Calculated properties

| Crystal | Symmetry | Method | Result |
|---|---|---|---|
| Sb6O13 | Cm | r²SCAN | theoretical density 5.64 g/cc; E_compound − E_competing phases 47 meV/atom; cohesive energy 4.17 eV/atom |
| HT-PtTiGe | - | r²SCAN | compression modulus 187 GPa |
| GdNiIr4 | Pmmm | r²SCAN | ΔH_f -0.4 eV/atom |
| Ni5Co4S8 | F-43m | GGA-PBE | ΔH_f -0.4 eV/atom |